Ba2SrSnN (#123); r²SCAN+rVV10; C11: 67.1 GPa; C12: 22.5 GPa; C13: 27.7 GPa; C33: 76.2 GPa; C44: 27.1 GPa; C66: 22.5 GPa